CdZn7S5Se3 (space group #156) by HSE06 hybrid DFT → calculated bandgap 2.42 eV
SrCaTi2N4 (space group P4mm) by r2SCAN0 → V/N 13.8 A^3/atom